PET-OMat-S (machine-learned potential) predicts that ordered In₀.₈Ga₀.₂As₀.₂Sb₀.₈ in R3m (remark: metallic, and in good metals electrons carry most of the heat; the lattice part leaves out scattering by electrons, so may be too high) has a lowest zone-center optical phonon frequency (negative if imaginary) of 21.47 cm-1, a mean κ_lat (T = 300 K) of 7.621 W m⁻¹ K⁻¹, a basal-plane (⊥ c) lattice thermal conductivity at T = 300 K of 8.051 W m⁻¹ K⁻¹ and a lattice thermal conductivity (κ_xx + κ_yy + κ_zz)/3 at 300 K with one isotope per element of 7.652 W m⁻¹ K⁻¹.